compound & space group & method & remark & result \\
\hline
CsCuC$_{2}$ & P4$_{2}$/mmc, No. 131 & DFT-HSE06 & - & calculated bandgap 2.82 eV \\
YNi$_{2}$In & P6$_{3}$/mmc, No. 194 & SevenNet-0 (machine-learned potential) & without LO-TO splitting & highest optical phonon frequency at Γ 170 cm-1 \\